transition-state theory on optB88-vdW//r2SCAN+rVV10 (no better than guessing on published processes) predicts that the initial uptake of tetrakis(dimethylamido)hafnium after the inhibitor (dimethylamino)trimethylsilane (100 Pa; a layer with a one-molecule gap in each cell wherever it stays, which leaves SiOCH with none) on clean W(110) vs. methylated amorphous SiO2 as a proxy for SiOCH, with Si-CH3 and OH densities of 2.8 and 1.4 nm⁻² (10 Pa precursor partial pressure) (remark: r2SCAN+rVV10 missed its lab check on sticking probabilities; first steps on ideal surfaces, not a film's selectivity; one patch of a glass that a learned potential made; the slab may have a lower form; this approach missed its lab check on selectivity; uptake on SiOCH may be too high; uptake on W(110) may be too high) has a log10[uptake rate on W(110) / uptake rate on SiOCH] at 150 °C of 0.0, a log10[uptake rate on W(110) / uptake rate on SiOCH] at 250 °C of 0.0 and a log10[uptake rate on W(110) / uptake rate on SiOCH] at 350 °C of 0.0.